Computed values

A surface Y atom (bonded to 5 O, and to O of the adsorbate; 1.3 Å below the adsorbate-free surface's top heavy atom) beside the adsorbed product of the step OH* + CF3COOH → O2CCF3* + H2O on Y2O3(111) (bixbyite, hydroxylated, bridging OH: 3.1 nm⁻²) (coverage 0.52 per nm²) was studied in HSE06 ΔSCF on r²SCAN+rVV10 geometries (remark: its lab check passed, but had no case like this; its calibration, in a metal, may not carry over; the product may have lower forms; less sure for a transition metal in a compound), where its Y 3d5/2 binding energy (referenced to the vacuum level of the adsorbate-free surface, calibrated to one measured line) equals 160.23 eV.